Simulation summary

a 2-atom Co cluster on monolayer MoSe2 by r²SCAN+rVV10 (remark: this method missed its lab check; reactions weren't searched for, so a lower one may exist) -> energy difference E(surface bonds broken) − E(lowest intact form) -0.31 eV
Ta cluster of 6 atoms on the hydroxylated α-Al2O3(0001) surface, with 15.3 bridging OH per nm² by r²SCAN+rVV10 (remark: this method missed its lab check; reactions weren't searched for, so a lower one may exist) -> energy difference E(surface bonds broken) − E(lowest intact form) -2.17 eV
cluster of 4 Al atoms on a single layer of 1T-PtSe2 by r²SCAN+rVV10 (remark: this method missed its lab check; reactions weren't searched for, so a lower one may exist) -> energy difference E(surface bonds broken) − E(lowest intact form) -3.51 eV
a 6-atom W cluster on bare CoSi2(111), ending in a Si-Co-Si trilayer by r²SCAN+rVV10 (remark: this method missed its lab check; reactions weren't searched for, so a lower one may exist) -> energy difference E(surface bonds broken) − E(lowest intact form) -0.71 eV
4-atom Cu cluster on β-Si3N4(0001) with 6.0 Si-H and 6.0 NH per nm² by r²SCAN+rVV10 (remark: this method missed its lab check; reactions weren't searched for, so a lower one may exist) -> energy difference E(surface bonds broken) − E(lowest intact form) -0.41 eV
2-atom cluster of molybdenum on an α-cristobalite SiO2(101) slab terminated with 4.9 single silanols nm⁻² by r²SCAN+rVV10 (remark: this method missed its lab check; reactions weren't searched for, so a lower one may exist) -> energy difference E(surface bonds broken) − E(lowest intact form) -1.85 eV
Al_2 supported on the 0.25 ML (2×2) phase of hcp-bound O on Ru(0001) by r²SCAN+rVV10 (remark: the slab's magnetism may be an artefact; this method missed its lab check; reactions weren't searched for, so a lower one may exist) -> energy difference E(surface bonds broken) − E(lowest intact form) -2.01 eV
a 3-atom Ta cluster on bare tetragonal W2N(001), of the β-Mo2N type by GGA-PBEsol (remark: the surface is metastable, as it has a lower form; the same calculation in r2SCAN+rVV10 missed its lab check; reactions weren't searched for, so a lower one may exist) -> energy difference E(surface bonds broken) − E(lowest intact form) -1.98 eV
W5 cluster on defective freestanding 1L-MoS2, with 1 of every 16 top-face S atoms missing by r²SCAN+rVV10 (remark: this method missed its lab check; reactions weren't searched for, so a lower one may exist) -> energy difference E(surface bonds broken) − E(lowest intact form) -1.64 eV
a 3-atom Ru cluster on Si(111), with one CH3 on each top Si atom by r²SCAN+rVV10 (remark: this method missed its lab check; reactions weren't searched for, so a lower one may exist) -> energy difference E(surface bonds broken) − E(lowest intact form) -5.77 eV
Al(111)-supported Pt5 cluster by r²SCAN+rVV10 (remark: this method missed its lab check; reactions weren't searched for, so a lower one may exist) -> energy difference E(surface bonds broken) − E(lowest intact form) -3.23 eV
a 6-atom Ir cluster on TiN(111), with a full layer of O in the places of the next N, and H on one O in three by r²SCAN+rVV10 (remark: an idealized termination; this method missed its lab check; reactions weren't searched for, so a lower one may exist) -> energy difference E(surface bonds broken) − E(lowest intact form) -1.45 eV
Ag(111)-supported Ir5 cluster by r²SCAN+rVV10 (remark: this method missed its lab check; reactions weren't searched for, so a lower one may exist) -> energy difference E(surface bonds broken) − E(lowest intact form) -0.96 eV
Ti3 cluster adsorbed on clean TiC(100) by r²SCAN+rVV10 (remark: this method missed its lab check; reactions weren't searched for, so a lower one may exist) -> energy difference E(surface bonds broken) − E(lowest intact form) 0.08 eV
clean α-MoO3(010) surface with an adsorbed Ir_4 cluster by r²SCAN+rVV10 (remark: this method missed its lab check; reactions weren't searched for, so a lower one may exist) -> energy difference E(surface bonds broken) − E(lowest intact form) -0.50 eV